DFT results

Crystal & Space group & System & Method & Remark & Result \\
\hline
CdHg$_{2}$Te$_{2}$Se & Cmc2$_{1}$, #36 & - & HSE06+SOC & - & undoped conductivity over relaxation time (300 K) 0.0076 ×10¹⁸ per Ω m s; undoped conductivity over relaxation time (600 K) 0.22 ×10¹⁸ per Ω m s; undoped conductivity over relaxation time (900 K) 0.77 ×10¹⁸ per Ω m s \\
ZnCuLaP$_{2}$ & P3m1, #156 & electron carriers & r2SCAN+SOC & The undoped crystal's own electrons and holes change the coefficient by 10 μV/K or more up to 10¹⁸ per cm³ at 300 K, up to 10¹⁹ at 600 K and up to 10²⁰ at 900 K, and the second set's often at heavier doping and lower temperature too. Those values hang on the gap, and on giving electrons and holes the same relaxation time. r2SCAN usually makes a gap too narrow. HSE06 gives these bands a gap of 0.48 eV & Seebeck coefficient at 900 K (doping 1e+18 per cm³) -39 μV/K; Seebeck coefficient at 900 K (doping 1e+19 per cm³) -86 μV/K; Seebeck coefficient at 900 K (doping 1e+20 per cm³) -219 μV/K; Seebeck coefficient at 900 K (doping 1e+21 per cm³) -108 μV/K \\